With DFT (r2SCAN), we obtain for pyrochlore Y2Pt2O7 a calculated Eg^dir of 2.22 eV. With HSE06+D3, we obtain for CdZnTeS [R3m] an E_form of -0.65 eV atom⁻¹. Calculations on tetragonal LaVO4 [I41/amd] with DFT (r2SCAN) yield a largest eigenvalue of κ_lat (r2SCAN, phonon BTE, T = 300 K) of 9.97 W/m·K. With r2SCAN+rVV10, we obtain for the (10-13) facet of indium sulfide InS [P3m1] (remark: perhaps lowered by a distortion) a surface formation energy of 0.31 J m-2. With DFT (r2SCAN), we obtain for Mg3Pt2Hg intermetallic [P4/mmm] a volume of 17.1 Å3/atom. Calculations on NaBi2FeO6 [R3] (temperature: 300) with hybrid DFT (HSE06) (remark: without scattering by spins) yield a BTE-calculated κ_latt in the direction of easiest heat flow at room temperature (DFT-HSE06) of 2.74 W/m·K, a direction-averaged LTC in the isotopically pure limit at room temperature (phonon BTE at the HSE06 level) of 2.67 W/m·K, an a-axis lattice thermal conductivity at room temperature (BTE, HSE06) of 2.74 W/m·K, a lattice thermal conductivity κb at room temperature from HSE06 BTE calculations of 2.74 W/m·K and a HSE06 κph(300 K) along the crystallographic c axis from the Peierls–Boltzmann equation of 2.52 W/m·K. Calculations on the (111) facet of Nb6RhPd intermetallic [Pm-3] with DFT (r2SCAN) yield a surface formation energy of 2.55 J m-2. With phonons at Γ and the response to a field (r2SCAN+rVV10), we obtain for TlYTe2 [R-3m] a static dielectric constant εs (AMSET input) of 19.7 and an effective polar optical phonon energy of 16 meV. Calculations on Sc2Nb intermetallic [C2/m] with DFT (r2SCAN) yield a Fermi velocity (RMS average) of 2.42 10⁵ m/s, an unscreened plasma frequency along a of 1.90 eV, a b-axis plasma energy ħω_p of 3.21 eV and an ωp,c of 1.95 eV. With DFT (r2SCAN), we obtain for the (10-14) facet of manganese cobalt germanide Mn3Co4Ge [R-3m] a surface formation energy of 2.18 J m-2. Calculations on the sodium manganese oxide Na2Mn3O7 [P-1] with r2SCAN+U yield a shear modulus of elasticity of 34 GPa and a Young's modulus (Y) of 90 GPa. Calculations on Sc5Sn3 intermetallic [P63/mcm] with Eliashberg theory (on r2SCAN's linear response, with PBEsol's spin-orbit correction) yield a γ (r2SCAN, with SOC correction if any) of 15.05 mJ/(mol K²), a superconducting transition temperature from anisotropic Eliashberg theory in r2SCAN, including any correction for spin-orbit coupling of 0.0 K, a dimensionless e-ph coupling constant of 0.19, a superconducting critical temperature Tc (isotropic Migdal–Eliashberg, r2SCAN, with any spin–orbit coupling correction) of 0.0 K, a λ⟨ω²⟩ (r2SCAN, with any SOC correction) of 86 meV² and a logarithmic average phonon frequency ω_log of 18.0 meV.